Q: What does CAM-B3LYP give for AuIn2SbTe2 (I-4m2) (in the AgIn2SbTe2 lattice)?
A: The computed band gap is 2.00 eV.

Task: estimate the HSEsol+SOC result for chalcopyrite AgInS2 (I-42d).
Answer: computed minimum direct energy gap 1.403 eV
In experiments on AgInS2 (I-42d), the band gap is 1.9 eV (chalcopyrite).